Mg2Pt9In [P4/mmm] / r2SCAN / average imaginary part of the interband relative permittivity (800–2500 nm): 35